| Formula | Symmetry | Case | Theory | Result | experiment |
|---|---|---|---|---|---|
| AgIn4AlSe8 | P-42m | - | r2SCAN meta-GGA | unit cell dimension a 5.838 Å; length of lattice vector c 11.70 Å; ρ_calc 5.106 g cm⁻³; average nearest-neighbour interatomic distance 2.517 Å | - |
| SiGeS3Se | P1, triclinic | - | r2SCAN+D3(BJ) | unit cell dimension a 5.708 Å; lattice constant b 5.771 Å; ρ_calc 2.925 g cm⁻³; average nearest-neighbour interatomic distance 2.178 Å; Si–neighbour distance averaged over the 4 closest atoms 2.176 Å; Ge–neighbour distance averaged over the 4 closest atoms 2.255 Å | - |
| YSc2InN4 | I-4m2, tetragonal | - | r2SCAN meta-GGA | unit cell dimension a 4.662 Å; length of lattice vector c 9.294 Å; ρ_calc 5.749 g cm⁻³; average nearest-neighbour interatomic distance 2.258 Å; minimum first-shell coordination distance d_min of Y 2.333 Å; longest Y–neighbour distance in the first coordination sphere 2.403 Å | - |
| LuFCl2 | C2/c | at 8 GPa | r2SCAN meta-GGA | unit cell dimension a 8.563 Å; lattice constant b 5.388 Å; length of lattice vector c 6.584 Å; ρ_calc 6.226 g cm⁻³; average nearest-neighbour interatomic distance 2.374 Å; minimum first-shell coordination distance d_min of Cl 2.656 Å | - |
| CoGa | R-3m | - | r2SCAN meta-GGA | unit cell dimension a 4.020 Å; length of lattice vector c 4.929 Å; ρ_calc 9.289 g cm⁻³; average nearest-neighbour interatomic distance 2.462 Å; Ga–neighbour distance averaged over the 8 closest atoms 2.463 Å | - |
| In3GaP3As | Cm, monoclinic | (001) in-plane biaxial strain of +1.2% | HSE06 hybrid DFT | unit cell dimension a 13.86 Å; lattice constant b 4.177 Å; length of lattice vector c 7.110 Å; ρ_calc 4.777 g cm⁻³; average nearest-neighbour interatomic distance 2.493 Å; minimum first-shell coordination distance d_min of In 2.542 Å | - |
| Y2VAsO8 | I-4m2, tetragonal | - | r2SCAN meta-GGA | unit cell dimension a 7.098 Å; length of lattice vector c 6.292 Å; ρ_calc 4.522 g cm⁻³; average nearest-neighbour interatomic distance 1.798 Å | - |
| chalcopyrite-type ZnGeP2 | - | (001) in-plane biaxial strain of +3.6% | r2SCAN meta-GGA | unit cell dimension a 5.640 Å; length of lattice vector c 10.38 Å; ρ_calc 4.023 g cm⁻³; average nearest-neighbour interatomic distance 2.367 Å; minimum first-shell coordination distance d_min of Zn 2.404 Å; longest Zn–neighbour distance in the first coordination sphere 2.404 Å | unstrained ZnGeP2 (chalcopyrite, I-42d): a = 5.46 Å (X-ray diffraction), density = 4.17 g/cm³ |